Simulation summary

Compound; Case; Functional; Remark; Sharvin-corrected specific resistance [fΩ m²]; Average reflection probability R [%]; G/A (Landauer) [×10¹⁵ S/m²]
about 10 Å of melt-quenched W2C sandwiched between fcc Rh(111) contacts; the lowest in energy of 3 small samples, listed from the bottom up, close-packed rows parallel, the two leads aligned; LAK + Landauer transport; "the same calculation in r2SCAN missed its lab check on sharp joins of pure metals; a learned potential made the glass"; 2.59; 85.3; 0.3299